First-principles data

hexagonal cadmium telluride, (11$\bar{2}$0) slab, t$_{film}$ = 11.7 Å by PBE => ionization potential 5.37 eV [observed: CdTe (F-43m): ionisation energy 5.8 eV]
Pb$_3$Sn$_2$Se$_2$Te$_3$ (#44) by PET-OMat-S (machine-learned potential) (remark: without LO-TO splitting) => top optical phonon 132 cm⁻¹
Ti3CN2 (Immm), (001) surface, 13.5 Å film by PET-OMAD-S (machine-learned potential) => surface energy 2.82 J/m²
HfZrSi$_2$ (#11), (010) slab, t$_{film}$ = 7.6 Å by PBE => work function 3.55 eV
TaWS4 (P-6m2), As substituting for S (next to 3 Ta), 1 in 16 by PBEsol => density of states within about 0.4 eV of the Fermi level 0.360 states/eV per atom
WC-type niobium nitride, (11$\bar{2}$0) slab, t$_{film}$ = 10.2 Å by LDA => surface energy 3.40 J/m²
Al$_5$P$_2$As$_3$ (#160), (11$\bar{2}$0) slab, t$_{film}$ = 5.9 Å by r2SCAN => surface energy 0.97 J/m²
W$_3$Mo$_4$ (#160) by PBEsol => lattice constant a 4.441 Å, lattice constant c 19.00 Å
B1 zinc oxide, (001) slab, t$_{film}$ = 8.5 Å by PW91 (remark: doubtful: it includes the strain energy of another functional's geometry) => surface energy 0.53 J/m²
CoNi$_4$ (#12), (001) slab, t$_{film}$ = 10.5 Å by WC => net moment 0.88 μB per atom
CuPt-ordered InAlP$_2$ (#160), (11$\bar{2}$0) slab, t$_{film}$ = 8.0 Å by PW91 => electron affinity 4.02 eV
W$_2$MoSi$_6$ (#12), neutral Si monovacancy (next to 3 Mo, 5 Si and 2 W), 27-atom supercell, referenced to the pure elements by r2SCAN => defect formation energy 2.83 eV
SnGeSiN$_4$ (#11) by GLLB-SC => mean electron mass 0.28 electron masses
α-lanthanum dicarbide, (001) slab, t$_{film}$ = 16.3 Å by PBEsol => density of states within about 0.2 eV of the Fermi level 0.371 states/eV per atom
Li$_2$RhGa (#216) by PBE => density of states within about 0.4 eV of the Fermi level 0.331 states/eV per atom
SnGeSeTe (#160) by PBE => energy of formation -0.25 eV per atom